Computed values

r2SCAN+rVV10 predicts that Ta6W5Ir (Immm) has a modulus of rigidity of 116 GPa and a Young's modulus E of 305 GPa.

r2SCAN gives Th2Ni5B4 (C2/m) a modulus of rigidity of 73 GPa and a Young's modulus E of 191 GPa.

r2SCAN gives Hg₂Ir₂O₇ (Fd3̄m, cubic) a modulus of rigidity of 84 GPa and a Young's modulus E of 220 GPa.

r2SCAN predicts that ZrNF (R3̄m, rhombohedral) has a modulus of rigidity of 73 GPa and a Young's modulus E of 193 GPa.